polar o-phase (Pca21) Hf$_{0.5}$Zr$_{0.5}$O$_2$ (101) film with 8 layers of metal ions and vacuum on both sides, polarization along c, alternating Hf/Zr cation planes, biaxially strained by +1.5%, bare surfaces by r2SCAN+rVV10 (remark: not checked against measurements) => energy of the bulk counterpart under the same strain above the strain-free bulk P21/c phase 55.9 meV per cation
polar o-phase (Pca21) ZrO$_2$ (001) film with 6 layers of metal ions and vacuum on both sides, c as the polar axis, biaxial strain of -3%, no adsorbates, positive and negative faces defined by the unrelaxed slab's polarization by r2SCAN on r2SCAN+rVV10 geometries (remark: not checked against measurements) => energy of the bulk counterpart under the same strain above the strain-free bulk P21/c phase 156.0 meV per cation